* amorphous gallium zinc oxide with an atomic Ga:Zn ratio of 1:1, O atom (bonded to 2 Ga and 1 Zn; 3.01 Å from the defect) at an O vacancy holding two H (charge 0; as two H on metals; the missing O was bonded to 2 Ga and 1 Zn; nearest metals Ga at 1.8 Å, Ga at 2.1 Å, Zn at 2.1 Å, Ga at 3.5 Å and Zn at 3.7 Å): LAK on r²SCAN geometries (remark: such values missed their lab check; a learned potential made the glass) ¹⁷O quadrupolar coupling constant C_Q 6.11 MHz
* amorphous mixed oxide of indium, gallium and zinc in the atomic proportions 3:2:1, O atom (bonded to 2 In, 1 Ga and 1 Zn; 3.84 Å from the defect) at an O vacancy (charge +2; the missing O was bonded to 2 In, 1 Ga and 1 Zn; nearest metals In at 2.3 Å, In at 2.3 Å, Ga at 2.3 Å, Zn at 2.4 Å and Ga at 3.6 Å): r2SCAN meta-GGA (remark: such values missed their lab check; a learned potential made the glass; includes a lasting rearrangement of the glass) ¹⁷O quadrupolar coupling constant C_Q -3.30 MHz, electric field gradient asymmetry parameter 0.61
* amorphous mixed oxide of indium, gallium and zinc in the atomic proportions 2:1:1, O atom (bonded to 2 In, 1 Ga and 1 Zn at 2.00 to 2.23 Å), undefected host, quenched structure no. 8: r²SCAN with semicore states (remark: such values missed their lab check; a learned potential made the glass) ¹⁷O quadrupolar coupling constant C_Q -2.14 MHz
* amorphous In-Ga oxide (In:Ga = 1:2), O atom (bonded to 1 In and 2 Ga; 2.61 Å from the defect) at interstitial H (charge -1; as H on metal; nearest metals Ga at 1.6 Å, Ga at 2.2 Å, Ga at 2.6 Å, In at 2.8 Å and Ga at 3.1 Å): LAK on r²SCAN geometries (remark: such values missed their lab check; a learned potential made the glass; usually not the lowest form at this charge; the sign means little, as η is near 1) ¹⁷O quadrupolar coupling constant C_Q -4.23 MHz
* amorphous gallium zinc oxide with an atomic Ga:Zn ratio of 1:2, O atom (bonded to 1 Ga and 3 Zn; 3.02 Å from the defect) at an O vacancy holding one H (charge +1; as H on metal; the missing O was bonded to 1 Ga and 2 Zn; nearest metals Ga at 1.8 Å, Zn at 1.9 Å, Zn at 2.6 Å, Zn at 3.4 Å and Ga at 3.4 Å): HSE06 on r²SCAN geometries (remark: such values missed their lab check; a learned potential made the glass; the sign means little, as η is near 1) ¹⁷O quadrupolar coupling constant C_Q 2.40 MHz
* amorphous mixed oxide of indium, gallium and zinc in the atomic proportions 2:1:3, O atom (bonded to 3 In and 1 Zn at 2.00 to 2.28 Å), undefected host, quenched structure no. 7: LAK on r²SCAN geometries (remark: such values missed their lab check; a learned potential made the glass) ¹⁷O quadrupolar coupling constant C_Q -1.77 MHz
* amorphous In-Ga-Zn oxide (In:Ga:Zn = 1:4:1), O atom (bonded to 3 Ga; 2.89 Å from the defect) at an O vacancy holding one H (charge +1; as H on metal; the missing O was bonded to 1 In and 2 Ga; nearest metals Ga at 2.1 Å, In at 2.5 Å, Ga at 2.6 Å, Ga at 3.2 Å and Ga at 3.4 Å): r2SCAN meta-GGA (remark: such values missed their lab check; a learned potential made the glass) ¹⁷O quadrupolar coupling constant C_Q 4.92 MHz, electric field gradient asymmetry parameter 0.56
* amorphous In-Ga oxide (In:Ga = 1:5), O atom (bonded to 3 Ga; 2.77 Å from the defect) at an O vacancy holding one H (charge -1; as H on metal; the missing O was bonded to 1 In and 2 Ga; nearest metals Ga at 1.7 Å, In at 1.9 Å, Ga at 2.1 Å, Ga at 3.1 Å and Ga at 3.6 Å): HSE06 on r²SCAN geometries (remark: such values missed their lab check; a learned potential made the glass; metals trap two of the electrons, and in HSE06 such forms are almost never as stable as charge +1) ¹⁷O quadrupolar coupling constant C_Q 6.21 MHz